Simulation summary

Crystal; Symmetry; System; Method; Net spin moment of the cell [μB]; Largest spin moment on one atom [μB]
Sr2CuFeO3S; P4/nmm; Y substituting for Sr (9-fold site), 25% Y; HSE; 9; 3.873